ScBN2 (P-6m2, hexagonal)
functional: LDA
lowest q = 0 optical phonon frequency ν_opt (minus sign if imaginary): -466.0 1/cm

GaBN2 (P3m1, trigonal)
functional: r²SCAN
lowest q = 0 optical phonon frequency ν_opt (minus sign if imaginary): 270.4 1/cm

ordered MgSn0.5Si0.5O3 (R3, rhombohedral), same cell size and shape as Mg2GeSiO6
functional: rigid-ion Morse (force field)
lowest q = 0 optical phonon frequency ν_opt (minus sign if imaginary): 213.3 1/cm

Ga3AlN4 (P-43m), -0.8% biaxial strain in the (001) plane
functional: PBEsol
lowest q = 0 optical phonon frequency ν_opt (minus sign if imaginary): 189.1 1/cm

L10 FePt (P4/mmm, tetragonal)
functional: EAM (force field)
lowest q = 0 optical phonon frequency ν_opt (minus sign if imaginary): 160.7 1/cm

TiGe2O6 (C222, orthorhombic)
functional: PET-OMat-S (machine-learned potential)
lowest q = 0 optical phonon frequency ν_opt (minus sign if imaginary): -68.77 1/cm

LaIrP (I41md), -1.5% biaxial strain in the (110) plane
functional: PBEsol
lowest q = 0 optical phonon frequency ν_opt (minus sign if imaginary): 79.82 1/cm

Ge2CO2 (I-4m2, tetragonal), biaxial ε∥ = -1%, (001) plane
functional: PBE+D3(BJ)
lowest q = 0 optical phonon frequency ν_opt (minus sign if imaginary): 160.7 1/cm
mean electronic dielectric constant ε∞: 4.896
mean long-wavelength refractive index: 2.213

Y2CdS4 (I-42d)
functional: PET-OMAD-S (machine-learned potential)
lowest q = 0 optical phonon frequency ν_opt (minus sign if imaginary): 15.83 1/cm

ScGaBiAlO6 (R3)
functional: r²SCAN
lowest q = 0 optical phonon frequency ν_opt (minus sign if imaginary): 129.8 1/cm

α-quartz SiO2 (P3221)
functional: PBEsol
lowest q = 0 optical phonon frequency ν_opt (minus sign if imaginary): 121.4 1/cm
mean electronic dielectric constant ε∞: 2.481
mean long-wavelength refractive index: 1.575
double refraction (ne − no): 0.009
experiment: electronic permittivity 2.4 (α-quartz), refractive index 1.544 (quartz, at 589 nm, birefringent), size of the birefringence 0.009 (quartz, amethyst quartz)

ordered SrZr0.5Ti0.5O3 (P4/mmm, tetragonal), at a pressure of 15 GPa
functional: PET-OMat-S (machine-learned potential)
lowest q = 0 optical phonon frequency ν_opt (minus sign if imaginary): -190.0 1/cm

ZnCd2Se3 (I-4m2, tetragonal)
functional: Stillinger-Weber (force field)
lowest q = 0 optical phonon frequency ν_opt (minus sign if imaginary): 79.37 1/cm

SnZrSe3Te, ultrathin sheet, both in-plane lattice constants changed by +3%
functional: LDA
lowest q = 0 optical phonon frequency ν_opt (minus sign if imaginary): 46.91 1/cm

2H-WSe2, at a pressure of 1.5 GPa
functional: PBE+D3(BJ)
lowest q = 0 optical phonon frequency ν_opt (minus sign if imaginary): 30.57 1/cm
mean electronic dielectric constant ε∞: 13.50

CuNaBr2 (P4/mmm, tetragonal)
functional: PET-MAD-S 1.6 (machine-learned potential)
lowest q = 0 optical phonon frequency ν_opt (minus sign if imaginary): -82.63 1/cm

ordered Mg0.25Zn0.75O (Cm, monoclinic), biaxial ε∥ = -1.2%, (100) plane
functional: MACE-MPA-0 (machine-learned potential)
lowest q = 0 optical phonon frequency ν_opt (minus sign if imaginary): 99.55 1/cm

anti-Ruddlesden-Popper Ca4Sb2O, biaxial ε∥ = -1%, (001) plane
functional: PET-OMat-S (machine-learned potential)
lowest q = 0 optical phonon frequency ν_opt (minus sign if imaginary): 34.68 1/cm

CrW2O9 (Cmmm, orthorhombic)
functional: PET-OMAD-S (machine-learned potential)
lowest q = 0 optical phonon frequency ν_opt (minus sign if imaginary): -627.9 1/cm

Ni3Ag (Fm-3m)
functional: PET-OMat-S (machine-learned potential)
lowest q = 0 optical phonon frequency ν_opt (minus sign if imaginary): 165.8 1/cm

RuMo (P-6m2, hexagonal)
functional: PET-MAD-S 1.6 (machine-learned potential)
lowest q = 0 optical phonon frequency ν_opt (minus sign if imaginary): 117.0 1/cm

ordered Hg0.25Zn0.75S (P3m1, trigonal)
functional: PBEsol
lowest q = 0 optical phonon frequency ν_opt (minus sign if imaginary): 29.67 1/cm

MoZrLiNaO6 (R3, rhombohedral), same cell size and shape as NaLiTiMoO6
functional: PBEsol
lowest q = 0 optical phonon frequency ν_opt (minus sign if imaginary): 135.6 1/cm
mean electronic dielectric constant ε∞: 5.883

WMo3N4 (P2/m)
functional: PET-OMAD-S (machine-learned potential)
lowest q = 0 optical phonon frequency ν_opt (minus sign if imaginary): -158.9 1/cm

Sn5C3 (P-43m, cubic)
functional: r²SCAN
lowest q = 0 optical phonon frequency ν_opt (minus sign if imaginary): 76.67 1/cm

cubic perovskite SnPbO3, same cell size and shape as CaSnO3
functional: PBEsol
lowest q = 0 optical phonon frequency ν_opt (minus sign if imaginary): -108.6 1/cm

ordered Si0.5Ge0.25Sn0.25 (R3m, rhombohedral), +2.4% [1-100] uniaxial strain
functional: LDA
lowest q = 0 optical phonon frequency ν_opt (minus sign if imaginary): 60.25 1/cm

AlBNP (P-6m2, hexagonal), biaxial ε∥ = +0.75%, (0001) plane
functional: PET-OMat-S+D3(BJ) (machine-learned potential)
lowest q = 0 optical phonon frequency ν_opt (minus sign if imaginary): 46.73 1/cm

BP, ultrathin sheet
functional: LDA
lowest q = 0 optical phonon frequency ν_opt (minus sign if imaginary): 304.6 1/cm

ordered Ga0.25Al0.75As (P-4m2, tetragonal)
functional: LDA
lowest q = 0 optical phonon frequency ν_opt (minus sign if imaginary): 69.55 1/cm

Ga2YN3 (Cmcm, orthorhombic), same cell size and shape as YSc2N3
functional: MACE-MPA-0 (machine-learned potential)
lowest q = 0 optical phonon frequency ν_opt (minus sign if imaginary): -257.9 1/cm

MoPt (P-6m2), -1% biaxial strain in the (0001) plane
functional: PBEsol
lowest q = 0 optical phonon frequency ν_opt (minus sign if imaginary): 149.4 1/cm